Within PET-MAD, by classical dynamics at 300 K, SnNiSb$_2$ (space group P-1, no. 2) (temperature: 1200) is found to have a linear thermal expansivity at room temperature by molecular dynamics using a universal machine-learned force field of 11.5 10⁻⁶/K.